Computed values

[r2SCAN+rVV10] RbKMg2P2 (P4mm): nearest neighbours (Mg–P) = 2.62 Å, nearest neighbours (K–P) = 3.42 Å, nearest neighbours (Rb–P) = 3.47 Å
[r²SCAN] Pd8AgAs2 (Cm): nearest neighbours (Pd–As) = 2.46 Å, nearest neighbours (Pd–Ag) = 2.72 Å
[r2SCAN+rVV10] monoclinic C6H4N8O3 (C2/c): nearest neighbours (H–N) = 1.01 Å, nearest neighbours (C–N) = 1.31 Å, nearest neighbours (O–N) = 1.35 Å
[r²SCAN] hexagonal Hf2RuAl3 (P6_3/mmc): nearest neighbours (Ru–Al) = 2.60 Å, nearest neighbours (Hf–Al) = 2.99 Å
[r2SCAN+U] rhombohedral Cs2LiNpI6 (R-3m): nearest neighbours (Li–I) = 2.97 Å, nearest neighbours (Np–I) = 3.10 Å, nearest neighbours (Cs–I) = 4.27 Å
[r²SCAN] hexagonal YNi2Ga (P6_3/mmc): nearest neighbours (Ni–Ga) = 2.43 Å, nearest neighbours (Y–Ni) = 2.75 Å
[r2SCAN+rVV10] triclinic AgIBr5 (P-1): nearest neighbours (Ag–Br) = 2.53 Å, nearest neighbours (I–Br) = 2.59 Å
[r²SCAN] rhombohedral CaSn(SO4)3 (R3c): nearest neighbours (S–O) = 1.44 Å, nearest neighbours (Sn–O) = 2.04 Å, nearest neighbours (Ca–O) = 2.30 Å
[r²SCAN] monoclinic La2Sc3Rh2 (C2/m): nearest neighbours (Sc–Rh) = 2.64 Å, nearest neighbours (La–Rh) = 2.97 Å
[r²SCAN] tetragonal YPdAgSi2 (I-4m2): nearest neighbours (Si–Si) = 2.30 Å, nearest neighbours (Ag–Si) = 2.51 Å, nearest neighbours (Pd–Si) = 2.51 Å, nearest neighbours (Y–Si) = 3.13 Å
[r²SCAN] Y3Ir2In (P4/mmm): nearest neighbours (Y–Ir) = 2.93 Å, nearest neighbours (Y–In) = 3.37 Å
[r²SCAN] monoclinic Na3Ce2TiS6 (C2/m): nearest neighbours (Ti–S) = 2.53 Å, nearest neighbours (Ce–S) = 2.83 Å, nearest neighbours (Na–S) = 2.85 Å